Formula, Space group, Case, Method, Total energy per atom referenced to zero strain [meV/atom], Mean biaxial stress (tension positive) [GPa]
MoSn2, #180, -1.6% equibiaxial strain in (0001), SevenNet-l3i5 (machine-learned potential), 2.407, -1.327
TiGeO4, Cmmm, +0.5% biaxial strain in the (010) plane, rigid-ion Morse (force field), 0.927, 2.966